DFT (PBEsol) predicts that TiNbSi2As2 (P4mm, no. 99) has a density of states within about 0.4 eV of the Fermi level of 0.303 states/eV per atom.
PET-OMAD-S (machine-learned potential) predicts that Y6AsSe5 (C2/m) (remark: without LO-TO splitting) has a highest zone-center phonon frequency of 219 cm⁻¹.